According to RPBE on rescaled r2SCAN geometries, cleavage through a sheet of Cu on Rh sites in the (111) plane of Rh (Fm-3m) (Cu coverage 4.0 atoms nm⁻² or 1 per 4 primitive 1×1 cells, no net cell charge, cleavage through a 2.19 Å interlayer gap) (remark: the same calculation in r2SCAN missed its lab check; may be of another magnetic state) has a change in relaxed work of separation per Cu atom (bulk-to-surface segregation energy, negative if embrittling) of -0.32 eV and a relaxed (W_sep − W_sep,pure)/W_sep,pure of -5.5 %.